rhombohedral MoNbCN [#160] (at 12 GPa) was studied in PW91, where its DOS within ~0.2 eV of E$_{F}$ equals 0.386 states/eV per atom and its average Fermi velocity equals 5.340 10⁵ m/s.